Simulation summary

Formula, Symmetry, Functional, Remark, Harmonic formation free energy at 200 °C [eV per atom], Harmonic formation free energy at 300 °C [eV per atom], Harmonic formation free energy at 400 °C [eV per atom]
Ru4Al13, C2/m, rev-vdW-DF2, not checked against measurements, -0.488, -0.485, -0.482